When gaseous Cu(OH)(iPr-amd) (name: (N,N'-diisopropylacetamidinato)(hydroxo)copper) is calculated with PBE0-D3(BJ)//ωB97X-D3(BJ) (remark: not checked against measurements; the double hybrid and the other functionals disagree), the electron affinity (vertical) is 0.82 eV and the adiabatic EA with rearrangement of the anion is 2.09 eV.